Simulation summary

Crystal & Space group & Case & Method & Remark & Result \\
\hline
Y2SiSe & I41/amd & temperature: 300, mass of: Se, mass: 32.0 & Boltzmann equation in r²SCAN, with Se's mass set to 32 & without scattering by electrons; metallic, and in good metals electrons carry most of the heat; the lattice part leaves out scattering by electrons, so may be too high & directionally averaged κ$_L$ at 300 K from the r2SCAN phonon BTE with one element's mass altered 18.18 W m⁻¹ K⁻¹; phonon thermal conductivity κ$_{ph}$ in the highest-κ direction at 300 K, from the Boltzmann equation with r2SCAN and a modified mass for one element 20.68 W m⁻¹ K⁻¹; κ$_{lat}$ along the lowest-conductivity axis (T = 300 K, BTE, r²SCAN, mass of one atomic species changed) 13.18 W m⁻¹ K⁻¹; κ$_{lat}$ anisotropy ratio (max/min) at 300 K from the r2SCAN phonon BTE with mass substitution on a single element 1.57; mean phonon thermal conductivity of the isotopically pure crystal at 300 K from the Boltzmann transport equation in r2SCAN, with the mass of one element altered 18.28 W m⁻¹ K⁻¹; BTE-calculated LTC along the a axis at 300 K using r2SCAN with one element assigned a different mass 20.68 W m⁻¹ K⁻¹ \\
stannite Cu$_2$HgGeTe$_4$ & - & temperature: 300, mass of: Hg, mass: 112.4 & Boltzmann equation in r²SCAN+rVV10, with Hg's mass set to 112.4 & without scattering by electrons & directionally averaged κ$_L$ at 300 K from the r2SCAN phonon BTE with one element's mass altered 3.48 W m⁻¹ K⁻¹; phonon thermal conductivity κ$_{ph}$ in the highest-κ direction at 300 K, from the Boltzmann equation with r2SCAN and a modified mass for one element 3.75 W m⁻¹ K⁻¹; κ$_{lat}$ along the lowest-conductivity axis (T = 300 K, BTE, r²SCAN, mass of one atomic species changed) 2.94 W m⁻¹ K⁻¹; κ$_{lat}$ anisotropy ratio (max/min) at 300 K from the r2SCAN phonon BTE with mass substitution on a single element 1.28; mean phonon thermal conductivity of the isotopically pure crystal at 300 K from the Boltzmann transport equation in r2SCAN, with the mass of one element altered 3.52 W m⁻¹ K⁻¹; BTE-calculated LTC along the a axis at 300 K using r2SCAN with one element assigned a different mass 3.75 W m⁻¹ K⁻¹ \\
tetragonal Ga$_2$BiAs & I-42d & temperature: 300, mass of: Bi, mass: 121.8 & Boltzmann equation in r²SCAN+rVV10, with Bi's mass set to 121.8 & without scattering by electrons & directionally averaged κ$_L$ at 300 K from the r2SCAN phonon BTE with one element's mass altered 14.02 W m⁻¹ K⁻¹; phonon thermal conductivity κ$_{ph}$ in the highest-κ direction at 300 K, from the Boltzmann equation with r2SCAN and a modified mass for one element 14.41 W m⁻¹ K⁻¹; κ$_{lat}$ along the lowest-conductivity axis (T = 300 K, BTE, r²SCAN, mass of one atomic species changed) 13.22 W m⁻¹ K⁻¹; κ$_{lat}$ anisotropy ratio (max/min) at 300 K from the r2SCAN phonon BTE with mass substitution on a single element 1.09; mean phonon thermal conductivity of the isotopically pure crystal at 300 K from the Boltzmann transport equation in r2SCAN, with the mass of one element altered 14.14 W m⁻¹ K⁻¹; BTE-calculated LTC along the a axis at 300 K using r2SCAN with one element assigned a different mass 14.41 W m⁻¹ K⁻¹ \\
orthorhombic Mg$_2$AlAsN$_4$ & Pmn2$_1$ & temperature: 300, mass of: As, mass: 31.0 & Boltzmann equation in r²SCAN, with As's mass set to 31 & - & directionally averaged κ$_L$ at 300 K from the r2SCAN phonon BTE with one element's mass altered 76.81 W m⁻¹ K⁻¹; phonon thermal conductivity κ$_{ph}$ in the highest-κ direction at 300 K, from the Boltzmann equation with r2SCAN and a modified mass for one element 88.49 W m⁻¹ K⁻¹; κ$_{lat}$ along the lowest-conductivity axis (T = 300 K, BTE, r²SCAN, mass of one atomic species changed) 59.11 W m⁻¹ K⁻¹; κ$_{lat}$ anisotropy ratio (max/min) at 300 K from the r2SCAN phonon BTE with mass substitution on a single element 1.50; mean phonon thermal conductivity of the isotopically pure crystal at 300 K from the Boltzmann transport equation in r2SCAN, with the mass of one element altered 80.90 W m⁻¹ K⁻¹; average frequency-normalised phonon broadening at 300 K from Boltzmann transport in r2SCAN with a modified mass for one element 0.38 % \\
hexagonal Mg$_2$ZnBN$_3$ & P6$_3$/mmc & temperature: 300, mass of: Zn, mass: 24.3 & Boltzmann equation in r²SCAN, with Zn's mass set to 24.3 & - & directionally averaged κ$_L$ at 300 K from the r2SCAN phonon BTE with one element's mass altered 40.18 W m⁻¹ K⁻¹; phonon thermal conductivity κ$_{ph}$ in the highest-κ direction at 300 K, from the Boltzmann equation with r2SCAN and a modified mass for one element 49.34 W m⁻¹ K⁻¹; κ$_{lat}$ along the lowest-conductivity axis (T = 300 K, BTE, r²SCAN, mass of one atomic species changed) 21.87 W m⁻¹ K⁻¹; κ$_{lat}$ anisotropy ratio (max/min) at 300 K from the r2SCAN phonon BTE with mass substitution on a single element 2.26; mean phonon thermal conductivity of the isotopically pure crystal at 300 K from the Boltzmann transport equation in r2SCAN, with the mass of one element altered 43.12 W m⁻¹ K⁻¹; average frequency-normalised phonon broadening at 300 K from Boltzmann transport in r2SCAN with a modified mass for one element 0.59 % \\
LiAgO & I4/mmm & temperature: 300, mass of: Ag, mass: 27.0 & Boltzmann equation in r²SCAN, with Ag's mass set to 27 & - & directionally averaged κ$_L$ at 300 K from the r2SCAN phonon BTE with one element's mass altered 6.51 W m⁻¹ K⁻¹; phonon thermal conductivity κ$_{ph}$ in the highest-κ direction at 300 K, from the Boltzmann equation with r2SCAN and a modified mass for one element 6.63 W m⁻¹ K⁻¹; κ$_{lat}$ along the lowest-conductivity axis (T = 300 K, BTE, r²SCAN, mass of one atomic species changed) 6.46 W m⁻¹ K⁻¹; κ$_{lat}$ anisotropy ratio (max/min) at 300 K from the r2SCAN phonon BTE with mass substitution on a single element 1.03; mean phonon thermal conductivity of the isotopically pure crystal at 300 K from the Boltzmann transport equation in r2SCAN, with the mass of one element altered 6.55 W m⁻¹ K⁻¹; average frequency-normalised phonon broadening at 300 K from Boltzmann transport in r2SCAN with a modified mass for one element 3.21 % \\
half-Heusler TiPdSn & - & temperature: 300, mass of: Ti, mass: 88.9 & Boltzmann equation in r²SCAN, with Ti's mass set to 88.9 & - & directionally averaged κ$_L$ at 300 K from the r2SCAN phonon BTE with one element's mass altered 12.46 W m⁻¹ K⁻¹; phonon thermal conductivity κ$_{ph}$ in the highest-κ direction at 300 K, from the Boltzmann equation with r2SCAN and a modified mass for one element 12.46 W m⁻¹ K⁻¹; κ$_{lat}$ along the lowest-conductivity axis (T = 300 K, BTE, r²SCAN, mass of one atomic species changed) 12.46 W m⁻¹ K⁻¹; κ$_{lat}$ anisotropy ratio (max/min) at 300 K from the r2SCAN phonon BTE with mass substitution on a single element 1.00; mean phonon thermal conductivity of the isotopically pure crystal at 300 K from the Boltzmann transport equation in r2SCAN, with the mass of one element altered 13.02 W m⁻¹ K⁻¹; average frequency-normalised phonon broadening at 300 K from Boltzmann transport in r2SCAN with a modified mass for one element 0.56 % \\
orthorhombic CoPt$_3$O$_6$ & Cmmm & temperature: 300, mass of: Co, mass: 236.0 & Boltzmann equation in r²SCAN, with Co's mass set to 236 & without scattering by spins & directionally averaged κ$_L$ at 300 K from the r2SCAN phonon BTE with one element's mass altered 16.43 W m⁻¹ K⁻¹; phonon thermal conductivity κ$_{ph}$ in the highest-κ direction at 300 K, from the Boltzmann equation with r2SCAN and a modified mass for one element 23.53 W m⁻¹ K⁻¹; κ$_{lat}$ along the lowest-conductivity axis (T = 300 K, BTE, r²SCAN, mass of one atomic species changed) 11.47 W m⁻¹ K⁻¹; κ$_{lat}$ anisotropy ratio (max/min) at 300 K from the r2SCAN phonon BTE with mass substitution on a single element 2.05; mean phonon thermal conductivity of the isotopically pure crystal at 300 K from the Boltzmann transport equation in r2SCAN, with the mass of one element altered 16.59 W m⁻¹ K⁻¹; BTE-calculated LTC along the a axis at 300 K using r2SCAN with one element assigned a different mass 14.28 W m⁻¹ K⁻¹ \\
Mg4ZnSe5 & Cmc21 & temperature: 300, mass of: Zn, mass: 138.0 & Boltzmann equation in r²SCAN, with Zn's mass set to 138 & - & directionally averaged κ$_L$ at 300 K from the r2SCAN phonon BTE with one element's mass altered 7.29 W m⁻¹ K⁻¹; phonon thermal conductivity κ$_{ph}$ in the highest-κ direction at 300 K, from the Boltzmann equation with r2SCAN and a modified mass for one element 9.37 W m⁻¹ K⁻¹; κ$_{lat}$ along the lowest-conductivity axis (T = 300 K, BTE, r²SCAN, mass of one atomic species changed) 5.80 W m⁻¹ K⁻¹; κ$_{lat}$ anisotropy ratio (max/min) at 300 K from the r2SCAN phonon BTE with mass substitution on a single element 1.61; mean phonon thermal conductivity of the isotopically pure crystal at 300 K from the Boltzmann transport equation in r2SCAN, with the mass of one element altered 7.65 W m⁻¹ K⁻¹; average frequency-normalised phonon broadening at 300 K from Boltzmann transport in r2SCAN with a modified mass for one element 0.87 % \\
hexagonal indium monotelluride & P6$_3$/mmc & temperature: 300, mass of: In, mass: 27.0 & Boltzmann equation in r²SCAN+rVV10, with In's mass set to 27 & - & directionally averaged κ$_L$ at 300 K from the r2SCAN phonon BTE with one element's mass altered 8.60 W m⁻¹ K⁻¹; phonon thermal conductivity κ$_{ph}$ in the highest-κ direction at 300 K, from the Boltzmann equation with r2SCAN and a modified mass for one element 12.10 W m⁻¹ K⁻¹; κ$_{lat}$ along the lowest-conductivity axis (T = 300 K, BTE, r²SCAN, mass of one atomic species changed) 1.60 W m⁻¹ K⁻¹; κ$_{lat}$ anisotropy ratio (max/min) at 300 K from the r2SCAN phonon BTE with mass substitution on a single element 7.56; mean phonon thermal conductivity of the isotopically pure crystal at 300 K from the Boltzmann transport equation in r2SCAN, with the mass of one element altered 9.25 W m⁻¹ K⁻¹; average frequency-normalised phonon broadening at 300 K from Boltzmann transport in r2SCAN with a modified mass for one element 0.90 % \\
rhombohedral actinium(III) sulfide & R-3c & temperature: 300, mass of: Ac, mass: 114.8 & Boltzmann equation in r²SCAN, with Ac's mass set to 114.8 & - & directionally averaged κ$_L$ at 300 K from the r2SCAN phonon BTE with one element's mass altered 3.82 W m⁻¹ K⁻¹; phonon thermal conductivity κ$_{ph}$ in the highest-κ direction at 300 K, from the Boltzmann equation with r2SCAN and a modified mass for one element 3.97 W m⁻¹ K⁻¹; κ$_{lat}$ along the lowest-conductivity axis (T = 300 K, BTE, r²SCAN, mass of one atomic species changed) 3.52 W m⁻¹ K⁻¹; κ$_{lat}$ anisotropy ratio (max/min) at 300 K from the r2SCAN phonon BTE with mass substitution on a single element 1.13; mean phonon thermal conductivity of the isotopically pure crystal at 300 K from the Boltzmann transport equation in r2SCAN, with the mass of one element altered 3.83 W m⁻¹ K⁻¹; average frequency-normalised phonon broadening at 300 K from Boltzmann transport in r2SCAN with a modified mass for one element 1.80 % \\
rhombohedral magnesium zirconate & R-3 & temperature: 300, mass of: Zr, mass: 24.3 & Boltzmann equation in r²SCAN, with Zr's mass set to 24.3 & - & directionally averaged κ$_L$ at 300 K from the r2SCAN phonon BTE with one element's mass altered 11.51 W m⁻¹ K⁻¹; phonon thermal conductivity κ$_{ph}$ in the highest-κ direction at 300 K, from the Boltzmann equation with r2SCAN and a modified mass for one element 11.72 W m⁻¹ K⁻¹; κ$_{lat}$ along the lowest-conductivity axis (T = 300 K, BTE, r²SCAN, mass of one atomic species changed) 11.08 W m⁻¹ K⁻¹; κ$_{lat}$ anisotropy ratio (max/min) at 300 K from the r2SCAN phonon BTE with mass substitution on a single element 1.06; mean phonon thermal conductivity of the isotopically pure crystal at 300 K from the Boltzmann transport equation in r2SCAN, with the mass of one element altered 11.63 W m⁻¹ K⁻¹; average frequency-normalised phonon broadening at 300 K from Boltzmann transport in r2SCAN with a modified mass for one element 1.59 % \\
SrAl2O4 & P21 & temperature: 300, mass of: Sr, mass: 40.0 & Boltzmann equation in r²SCAN, with Sr's mass set to 40 & - & directionally averaged κ$_L$ at 300 K from the r2SCAN phonon BTE with one element's mass altered 3.03 W m⁻¹ K⁻¹; phonon thermal conductivity κ$_{ph}$ in the highest-κ direction at 300 K, from the Boltzmann equation with r2SCAN and a modified mass for one element 3.33 W m⁻¹ K⁻¹; κ$_{lat}$ along the lowest-conductivity axis (T = 300 K, BTE, r²SCAN, mass of one atomic species changed) 2.78 W m⁻¹ K⁻¹; κ$_{lat}$ anisotropy ratio (max/min) at 300 K from the r2SCAN phonon BTE with mass substitution on a single element 1.20; mean phonon thermal conductivity of the isotopically pure crystal at 300 K from the Boltzmann transport equation in r2SCAN, with the mass of one element altered 3.03 W m⁻¹ K⁻¹; average frequency-normalised phonon broadening at 300 K from Boltzmann transport in r2SCAN with a modified mass for one element 2.23 % \\
AcN & P63mc & temperature: 300, mass of: N, mass: 29.0 & Boltzmann equation in r²SCAN, with N's mass set to 29 & - & directionally averaged κ$_L$ at 300 K from the r2SCAN phonon BTE with one element's mass altered 16.63 W m⁻¹ K⁻¹; phonon thermal conductivity κ$_{ph}$ in the highest-κ direction at 300 K, from the Boltzmann equation with r2SCAN and a modified mass for one element 20.45 W m⁻¹ K⁻¹; κ$_{lat}$ along the lowest-conductivity axis (T = 300 K, BTE, r²SCAN, mass of one atomic species changed) 14.73 W m⁻¹ K⁻¹; κ$_{lat}$ anisotropy ratio (max/min) at 300 K from the r2SCAN phonon BTE with mass substitution on a single element 1.39; mean phonon thermal conductivity of the isotopically pure crystal at 300 K from the Boltzmann transport equation in r2SCAN, with the mass of one element altered 16.63 W m⁻¹ K⁻¹; average frequency-normalised phonon broadening at 300 K from Boltzmann transport in r2SCAN with a modified mass for one element 1.50 % \\
monoclinic Ca$_2$Ge$_3$O$_8$ & C2/m & temperature: 300, mass of: Ge, mass: 47.9 & Boltzmann equation in r²SCAN, with Ge's mass set to 47.9 & - & directionally averaged κ$_L$ at 300 K from the r2SCAN phonon BTE with one element's mass altered 7.90 W m⁻¹ K⁻¹; phonon thermal conductivity κ$_{ph}$ in the highest-κ direction at 300 K, from the Boltzmann equation with r2SCAN and a modified mass for one element 10.49 W m⁻¹ K⁻¹; κ$_{lat}$ along the lowest-conductivity axis (T = 300 K, BTE, r²SCAN, mass of one atomic species changed) 6.27 W m⁻¹ K⁻¹; κ$_{lat}$ anisotropy ratio (max/min) at 300 K from the r2SCAN phonon BTE with mass substitution on a single element 1.67; mean phonon thermal conductivity of the isotopically pure crystal at 300 K from the Boltzmann transport equation in r2SCAN, with the mass of one element altered 7.96 W m⁻¹ K⁻¹; average frequency-normalised phonon broadening at 300 K from Boltzmann transport in r2SCAN with a modified mass for one element 2.42 % \\
orthorhombic AgMg$_2$GaS$_4$ & Pmn2$_1$ & temperature: 300, mass of: Ag, mass: 300.0 & Boltzmann equation in r²SCAN, with Ag's mass set to 300 & - & directionally averaged κ$_L$ at 300 K from the r2SCAN phonon BTE with one element's mass altered 2.44 W m⁻¹ K⁻¹; phonon thermal conductivity κ$_{ph}$ in the highest-κ direction at 300 K, from the Boltzmann equation with r2SCAN and a modified mass for one element 2.60 W m⁻¹ K⁻¹; κ$_{lat}$ along the lowest-conductivity axis (T = 300 K, BTE, r²SCAN, mass of one atomic species changed) 2.18 W m⁻¹ K⁻¹; κ$_{lat}$ anisotropy ratio (max/min) at 300 K from the r2SCAN phonon BTE with mass substitution on a single element 1.19; mean phonon thermal conductivity of the isotopically pure crystal at 300 K from the Boltzmann transport equation in r2SCAN, with the mass of one element altered 2.48 W m⁻¹ K⁻¹; average frequency-normalised phonon broadening at 300 K from Boltzmann transport in r2SCAN with a modified mass for one element 2.25 % \\
spinel cadmium cobaltite & - & temperature: 300, mass of: Cd, mass: 65.4 & Boltzmann equation in r²SCAN, with Cd's mass set to 65.4 & - & directionally averaged κ$_L$ at 300 K from the r2SCAN phonon BTE with one element's mass altered 25.57 W m⁻¹ K⁻¹; phonon thermal conductivity κ$_{ph}$ in the highest-κ direction at 300 K, from the Boltzmann equation with r2SCAN and a modified mass for one element 25.57 W m⁻¹ K⁻¹; κ$_{lat}$ along the lowest-conductivity axis (T = 300 K, BTE, r²SCAN, mass of one atomic species changed) 25.57 W m⁻¹ K⁻¹; κ$_{lat}$ anisotropy ratio (max/min) at 300 K from the r2SCAN phonon BTE with mass substitution on a single element 1.00; mean phonon thermal conductivity of the isotopically pure crystal at 300 K from the Boltzmann transport equation in r2SCAN, with the mass of one element altered 25.93 W m⁻¹ K⁻¹; average frequency-normalised phonon broadening at 300 K from Boltzmann transport in r2SCAN with a modified mass for one element 0.51 % \\
stannite CZGS & I-42m & temperature: 300, mass of: S, mass: 127.6 & Boltzmann equation in r²SCAN, with S's mass set to 127.6 & - & directionally averaged κ$_L$ at 300 K from the r2SCAN phonon BTE with one element's mass altered 8.76 W m⁻¹ K⁻¹; phonon thermal conductivity κ$_{ph}$ in the highest-κ direction at 300 K, from the Boltzmann equation with r2SCAN and a modified mass for one element 9.31 W m⁻¹ K⁻¹; κ$_{lat}$ along the lowest-conductivity axis (T = 300 K, BTE, r²SCAN, mass of one atomic species changed) 7.68 W m⁻¹ K⁻¹; κ$_{lat}$ anisotropy ratio (max/min) at 300 K from the r2SCAN phonon BTE with mass substitution on a single element 1.21; mean phonon thermal conductivity of the isotopically pure crystal at 300 K from the Boltzmann transport equation in r2SCAN, with the mass of one element altered 8.89 W m⁻¹ K⁻¹; average frequency-normalised phonon broadening at 300 K from Boltzmann transport in r2SCAN with a modified mass for one element 1.35 % \\
cubic ordered InSb$_{0.25}$P$_{0.75}$ & P-43m & temperature: 300, mass of: Sb, mass: 31.0 & Boltzmann equation in r²SCAN+rVV10, with Sb's mass set to 31 & - & directionally averaged κ$_L$ at 300 K from the r2SCAN phonon BTE with one element's mass altered 29.58 W m⁻¹ K⁻¹; phonon thermal conductivity κ$_{ph}$ in the highest-κ direction at 300 K, from the Boltzmann equation with r2SCAN and a modified mass for one element 29.58 W m⁻¹ K⁻¹; κ$_{lat}$ along the lowest-conductivity axis (T = 300 K, BTE, r²SCAN, mass of one atomic species changed) 29.58 W m⁻¹ K⁻¹; κ$_{lat}$ anisotropy ratio (max/min) at 300 K from the r2SCAN phonon BTE with mass substitution on a single element 1.00; mean phonon thermal conductivity of the isotopically pure crystal at 300 K from the Boltzmann transport equation in r2SCAN, with the mass of one element altered 29.73 W m⁻¹ K⁻¹; average frequency-normalised phonon broadening at 300 K from Boltzmann transport in r2SCAN with a modified mass for one element 0.33 % \\
trigonal LiLuTeS & P3m1 & temperature: 300, mass of: S, mass: 79.0 & Boltzmann equation in r²SCAN, with S's mass set to 79 & - & directionally averaged κ$_L$ at 300 K from the r2SCAN phonon BTE with one element's mass altered 7.56 W m⁻¹ K⁻¹; phonon thermal conductivity κ$_{ph}$ in the highest-κ direction at 300 K, from the Boltzmann equation with r2SCAN and a modified mass for one element 9.13 W m⁻¹ K⁻¹; κ$_{lat}$ along the lowest-conductivity axis (T = 300 K, BTE, r²SCAN, mass of one atomic species changed) 4.41 W m⁻¹ K⁻¹; κ$_{lat}$ anisotropy ratio (max/min) at 300 K from the r2SCAN phonon BTE with mass substitution on a single element 2.07; mean phonon thermal conductivity of the isotopically pure crystal at 300 K from the Boltzmann transport equation in r2SCAN, with the mass of one element altered 7.65 W m⁻¹ K⁻¹; average frequency-normalised phonon broadening at 300 K from Boltzmann transport in r2SCAN with a modified mass for one element 1.27 % \\
monoclinic Mg$_3$TeSe$_2$ & Cc & temperature: 300, mass of: Mg, mass: 95.2 & Boltzmann equation in r²SCAN+rVV10, with Mg's mass set to 95.2 & - & directionally averaged κ$_L$ at 300 K from the r2SCAN phonon BTE with one element's mass altered 6.76 W m⁻¹ K⁻¹; phonon thermal conductivity κ$_{ph}$ in the highest-κ direction at 300 K, from the Boltzmann equation with r2SCAN and a modified mass for one element 7.20 W m⁻¹ K⁻¹; κ$_{lat}$ along the lowest-conductivity axis (T = 300 K, BTE, r²SCAN, mass of one atomic species changed) 6.24 W m⁻¹ K⁻¹; κ$_{lat}$ anisotropy ratio (max/min) at 300 K from the r2SCAN phonon BTE with mass substitution on a single element 1.15; mean phonon thermal conductivity of the isotopically pure crystal at 300 K from the Boltzmann transport equation in r2SCAN, with the mass of one element altered 6.99 W m⁻¹ K⁻¹; average frequency-normalised phonon broadening at 300 K from Boltzmann transport in r2SCAN with a modified mass for one element 1.10 % \\
tetragonal CuCdAuSiTe$_4$ & I-4 & temperature: 300, mass of: Au, mass: 107.9 & Boltzmann equation in r²SCAN+rVV10, with Au's mass set to 107.9 & - & directionally averaged κ$_L$ at 300 K from the r2SCAN phonon BTE with one element's mass altered 0.71 W m⁻¹ K⁻¹; phonon thermal conductivity κ$_{ph}$ in the highest-κ direction at 300 K, from the Boltzmann equation with r2SCAN and a modified mass for one element 0.78 W m⁻¹ K⁻¹; κ$_{lat}$ along the lowest-conductivity axis (T = 300 K, BTE, r²SCAN, mass of one atomic species changed) 0.59 W m⁻¹ K⁻¹; κ$_{lat}$ anisotropy ratio (max/min) at 300 K from the r2SCAN phonon BTE with mass substitution on a single element 1.32; mean phonon thermal conductivity of the isotopically pure crystal at 300 K from the Boltzmann transport equation in r2SCAN, with the mass of one element altered 0.72 W m⁻¹ K⁻¹; average frequency-normalised phonon broadening at 300 K from Boltzmann transport in r2SCAN with a modified mass for one element 6.44 % \\
orthorhombic TlDy$_3$Te$_2$ & Immm & temperature: 300, mass of: Te, mass: 32.0 & Boltzmann equation in r²SCAN, with Te's mass set to 32 & without scattering by electrons; metallic, and in good metals electrons carry most of the heat; the lattice part leaves out scattering by electrons, so may be too high & directionally averaged κ$_L$ at 300 K from the r2SCAN phonon BTE with one element's mass altered 11.85 W m⁻¹ K⁻¹; phonon thermal conductivity κ$_{ph}$ in the highest-κ direction at 300 K, from the Boltzmann equation with r2SCAN and a modified mass for one element 20.89 W m⁻¹ K⁻¹; κ$_{lat}$ along the lowest-conductivity axis (T = 300 K, BTE, r²SCAN, mass of one atomic species changed) 6.56 W m⁻¹ K⁻¹; κ$_{lat}$ anisotropy ratio (max/min) at 300 K from the r2SCAN phonon BTE with mass substitution on a single element 3.18; mean phonon thermal conductivity of the isotopically pure crystal at 300 K from the Boltzmann transport equation in r2SCAN, with the mass of one element altered 12.17 W m⁻¹ K⁻¹; BTE-calculated LTC along the a axis at 300 K using r2SCAN with one element assigned a different mass 8.11 W m⁻¹ K⁻¹ \\
double perovskite Ca$_2$ScSbO$_6$ & - & temperature: 300, mass of: Sc, mass: 114.8 & Boltzmann equation in r²SCAN, with Sc's mass set to 114.8 & - & directionally averaged κ$_L$ at 300 K from the r2SCAN phonon BTE with one element's mass altered 6.21 W m⁻¹ K⁻¹; phonon thermal conductivity κ$_{ph}$ in the highest-κ direction at 300 K, from the Boltzmann equation with r2SCAN and a modified mass for one element 6.58 W m⁻¹ K⁻¹; κ$_{lat}$ along the lowest-conductivity axis (T = 300 K, BTE, r²SCAN, mass of one atomic species changed) 6.03 W m⁻¹ K⁻¹; κ$_{lat}$ anisotropy ratio (max/min) at 300 K from the r2SCAN phonon BTE with mass substitution on a single element 1.09; mean phonon thermal conductivity of the isotopically pure crystal at 300 K from the Boltzmann transport equation in r2SCAN, with the mass of one element altered 6.23 W m⁻¹ K⁻¹; average frequency-normalised phonon broadening at 300 K from Boltzmann transport in r2SCAN with a modified mass for one element 1.83 % \\
GaAl2N3 & Cm & temperature: 300, mass of: Ga, mass: 27.0 & Boltzmann equation in r²SCAN, with Ga's mass set to 27 & - & directionally averaged κ$_L$ at 300 K from the r2SCAN phonon BTE with one element's mass altered 247.73 W m⁻¹ K⁻¹; phonon thermal conductivity κ$_{ph}$ in the highest-κ direction at 300 K, from the Boltzmann equation with r2SCAN and a modified mass for one element 265.82 W m⁻¹ K⁻¹; κ$_{lat}$ along the lowest-conductivity axis (T = 300 K, BTE, r²SCAN, mass of one atomic species changed) 229.16 W m⁻¹ K⁻¹; κ$_{lat}$ anisotropy ratio (max/min) at 300 K from the r2SCAN phonon BTE with mass substitution on a single element 1.16; mean phonon thermal conductivity of the isotopically pure crystal at 300 K from the Boltzmann transport equation in r2SCAN, with the mass of one element altered 252.47 W m⁻¹ K⁻¹; average frequency-normalised phonon broadening at 300 K from Boltzmann transport in r2SCAN with a modified mass for one element 0.20 % \\
rhombohedral ordered Mg$_{0.8}$Zn$_{0.2}$S & R3m & temperature: 300, grain: 20, mass of: Zn, mass: 24.3 & Boltzmann equation in r²SCAN+rVV10, with Zn's mass set to 24.3 & - & directionally averaged κ$_L$ at 300 K from the r2SCAN phonon BTE with one element's mass altered 27.37 W m⁻¹ K⁻¹; phonon thermal conductivity κ$_{ph}$ in the highest-κ direction at 300 K, from the Boltzmann equation with r2SCAN and a modified mass for one element 29.31 W m⁻¹ K⁻¹; κ$_{lat}$ along the lowest-conductivity axis (T = 300 K, BTE, r²SCAN, mass of one atomic species changed) 23.47 W m⁻¹ K⁻¹; κ$_{lat}$ anisotropy ratio (max/min) at 300 K from the r2SCAN phonon BTE with mass substitution on a single element 1.25; mean phonon thermal conductivity of the isotopically pure crystal at 300 K from the Boltzmann transport equation in r2SCAN, with the mass of one element altered 28.59 W m⁻¹ K⁻¹; average frequency-normalised phonon broadening at 300 K from Boltzmann transport in r2SCAN with a modified mass for one element 0.77 % \\
spinel MgRh$_2$O$_4$ & - & temperature: 300, mass of: Rh, mass: 27.0 & Boltzmann equation in r²SCAN, with Rh's mass set to 27 & - & directionally averaged κ$_L$ at 300 K from the r2SCAN phonon BTE with one element's mass altered 55.12 W m⁻¹ K⁻¹; phonon thermal conductivity κ$_{ph}$ in the highest-κ direction at 300 K, from the Boltzmann equation with r2SCAN and a modified mass for one element 55.12 W m⁻¹ K⁻¹; κ$_{lat}$ along the lowest-conductivity axis (T = 300 K, BTE, r²SCAN, mass of one atomic species changed) 55.12 W m⁻¹ K⁻¹; κ$_{lat}$ anisotropy ratio (max/min) at 300 K from the r2SCAN phonon BTE with mass substitution on a single element 1.00; mean phonon thermal conductivity of the isotopically pure crystal at 300 K from the Boltzmann transport equation in r2SCAN, with the mass of one element altered 56.10 W m⁻¹ K⁻¹; average frequency-normalised phonon broadening at 300 K from Boltzmann transport in r2SCAN with a modified mass for one element 0.50 % \\
orthorhombic Al$_4$As$_2$O$_9$ & Pbam & temperature: 300, mass of: As, mass: 209.0 & Boltzmann equation in r²SCAN, with As's mass set to 209 & - & directionally averaged κ$_L$ at 300 K from the r2SCAN phonon BTE with one element's mass altered 15.93 W m⁻¹ K⁻¹; phonon thermal conductivity κ$_{ph}$ in the highest-κ direction at 300 K, from the Boltzmann equation with r2SCAN and a modified mass for one element 19.99 W m⁻¹ K⁻¹; κ$_{lat}$ along the lowest-conductivity axis (T = 300 K, BTE, r²SCAN, mass of one atomic species changed) 12.71 W m⁻¹ K⁻¹; κ$_{lat}$ anisotropy ratio (max/min) at 300 K from the r2SCAN phonon BTE with mass substitution on a single element 1.57; mean phonon thermal conductivity of the isotopically pure crystal at 300 K from the Boltzmann transport equation in r2SCAN, with the mass of one element altered 15.97 W m⁻¹ K⁻¹; average frequency-normalised phonon broadening at 300 K from Boltzmann transport in r2SCAN with a modified mass for one element 0.92 % \\
Cu2MgGeTe4 & I-42m & temperature: 300, mass of: Mg, mass: 112.4 & Boltzmann equation in r²SCAN+rVV10, with Mg's mass set to 112.4 & - & directionally averaged κ$_L$ at 300 K from the r2SCAN phonon BTE with one element's mass altered 5.03 W m⁻¹ K⁻¹; phonon thermal conductivity κ$_{ph}$ in the highest-κ direction at 300 K, from the Boltzmann equation with r2SCAN and a modified mass for one element 5.39 W m⁻¹ K⁻¹; κ$_{lat}$ along the lowest-conductivity axis (T = 300 K, BTE, r²SCAN, mass of one atomic species changed) 4.31 W m⁻¹ K⁻¹; κ$_{lat}$ anisotropy ratio (max/min) at 300 K from the r2SCAN phonon BTE with mass substitution on a single element 1.25; mean phonon thermal conductivity of the isotopically pure crystal at 300 K from the Boltzmann transport equation in r2SCAN, with the mass of one element altered 5.12 W m⁻¹ K⁻¹; average frequency-normalised phonon broadening at 300 K from Boltzmann transport in r2SCAN with a modified mass for one element 1.58 % \\
InGaAsP & R3m & temperature: 300, mass of: P, mass: 74.9 & Boltzmann equation in r²SCAN+rVV10, with P's mass set to 74.9 & - & directionally averaged κ$_L$ at 300 K from the r2SCAN phonon BTE with one element's mass altered 18.47 W m⁻¹ K⁻¹; phonon thermal conductivity κ$_{ph}$ in the highest-κ direction at 300 K, from the Boltzmann equation with r2SCAN and a modified mass for one element 19.11 W m⁻¹ K⁻¹; κ$_{lat}$ along the lowest-conductivity axis (T = 300 K, BTE, r²SCAN, mass of one atomic species changed) 17.17 W m⁻¹ K⁻¹; κ$_{lat}$ anisotropy ratio (max/min) at 300 K from the r2SCAN phonon BTE with mass substitution on a single element 1.11; mean phonon thermal conductivity of the isotopically pure crystal at 300 K from the Boltzmann transport equation in r2SCAN, with the mass of one element altered 18.58 W m⁻¹ K⁻¹; average frequency-normalised phonon broadening at 300 K from Boltzmann transport in r2SCAN with a modified mass for one element 0.77 % \\
orthorhombic calcium azide & Fddd & temperature: 300, grain: 50, mass of: Ca, mass: 87.6 & Boltzmann equation in r²SCAN, with Ca's mass set to 87.6 & - & directionally averaged κ$_L$ at 300 K from the r2SCAN phonon BTE with one element's mass altered 2.16 W m⁻¹ K⁻¹; phonon thermal conductivity κ$_{ph}$ in the highest-κ direction at 300 K, from the Boltzmann equation with r2SCAN and a modified mass for one element 2.53 W m⁻¹ K⁻¹; κ$_{lat}$ along the lowest-conductivity axis (T = 300 K, BTE, r²SCAN, mass of one atomic species changed) 1.63 W m⁻¹ K⁻¹; κ$_{lat}$ anisotropy ratio (max/min) at 300 K from the r2SCAN phonon BTE with mass substitution on a single element 1.55; mean phonon thermal conductivity of the isotopically pure crystal at 300 K from the Boltzmann transport equation in r2SCAN, with the mass of one element altered 2.16 W m⁻¹ K⁻¹; average frequency-normalised phonon broadening at 300 K from Boltzmann transport in r2SCAN with a modified mass for one element 5.20 % \\
monoclinic diphosphorus trisulfide & P2$_1$/c & temperature: 300, mass of: P, mass: 74.9 & Boltzmann equation in r²SCAN+rVV10, with P's mass set to 74.9 & - & directionally averaged κ$_L$ at 300 K from the r2SCAN phonon BTE with one element's mass altered 4.17 W m⁻¹ K⁻¹; phonon thermal conductivity κ$_{ph}$ in the highest-κ direction at 300 K, from the Boltzmann equation with r2SCAN and a modified mass for one element 8.23 W m⁻¹ K⁻¹; κ$_{lat}$ along the lowest-conductivity axis (T = 300 K, BTE, r²SCAN, mass of one atomic species changed) 0.86 W m⁻¹ K⁻¹; κ$_{lat}$ anisotropy ratio (max/min) at 300 K from the r2SCAN phonon BTE with mass substitution on a single element 9.57; mean phonon thermal conductivity of the isotopically pure crystal at 300 K from the Boltzmann transport equation in r2SCAN, with the mass of one element altered 4.19 W m⁻¹ K⁻¹; average frequency-normalised phonon broadening at 300 K from Boltzmann transport in r2SCAN with a modified mass for one element 1.08 % \\